- InGa3N4 in Pmm2, neutral Ga-on-In antisite, 32-atom cell, from the pure elements: optB88-vdW (remark: doubtful: it includes the strain energy of another functional's geometry) ΔEf -1.61 eV